With PBEsol + SOC, we obtain for Th2Tl (I4/mcm) an electron-phonon coupling strength of 0.40, a share of the total EPC constant due to the three lowest-frequency phonon branches of 29 %, a superconducting transition temperature of 0.15 K, an anisotropic Tc of 0.16 K, a Tc (McMillan) of 0.17 K and an Allen–Dynes Tc of 0.18 K.
Calculations on Sc8N5 (R-3m) with r2SCAN yield an electron-phonon coupling strength of 0.32, a share of the total EPC constant due to the three lowest-frequency phonon branches of 14 %, a superconducting transition temperature of 0.00 K, an anisotropic Tc of 0.15 K, a γ (with electron-phonon mass enhancement) of 20 mJ/(K² mol of formula units) and a total DOS at the Fermi level (both spins) of 0.49 per eV per atom.
With PBEsol + SOC, we obtain for SrCu2Sn2 (C2/m) an electron-phonon coupling strength of 0.36, a share of the total EPC constant due to the three lowest-frequency phonon branches of 39 %, a superconducting transition temperature of 0.00 K, an anisotropic Tc of 0.00 K, a γ (with electron-phonon mass enhancement) of 6.1 mJ/(K² mol of formula units) and a total DOS at the Fermi level (both spins) of 0.38 per eV per atom.
Calculations on Ta4CuGe (I422) with PBEsol + SOC yield an electron-phonon coupling strength of 0.40, a share of the total EPC constant due to the three lowest-frequency phonon branches of 31 %, a superconducting transition temperature of 0.24 K, an anisotropic Tc of 0.27 K, a Tc (McMillan) of 0.27 K and an Allen–Dynes Tc of 0.27 K.